{"formula": "the gas-phase dissociative ionization e⁻ + Zr(NMe2)3(OSiH3) → Zr(NMe2)2(OSiH3) + NMe2⁺ (rearranged) + 2 e⁻", "xc": "ωB97M-V//ωB97X-D3(BJ)", "remark": "not checked against measurements", "thermochemical threshold at 0 K [eV]": 9.55}
{"formula": "gas-phase ion-pair formation e⁻ + Zr(vinyl)(NMe2)3 → Zr(vinyl)(NMe2)2⁺ + NMe2⁻ + e⁻", "xc": "B2GP-PLYP-D3(BJ)//ωB97X-D3(BJ)", "remark": "not checked against measurements", "thermochemical threshold at 0 K [eV]": 8.71}
{"formula": "formation of [BH2]⁻ together with rearranged [NiPr2]⁺ by electron impact on BH2(NiPr2)(g)", "xc": "r2SCAN-D4//ωB97X-D3(BJ)", "remark": "not checked against measurements; a ground state's spin is unsure", "thermochemical threshold at 0 K [eV]": 9.48}
{"formula": "gas-phase dissociative ionization e⁻ + CrO2(OH)(OtBu) → CrO(OH)(OtBu) + O⁺ + 2 e⁻", "xc": "B2GP-PLYP-D3(BJ)//ωB97X-D3(BJ)", "remark": "not checked against measurements; the double hybrid and the other functionals disagree; spin-contaminated", "thermochemical threshold at 0 K [eV]": 19.83}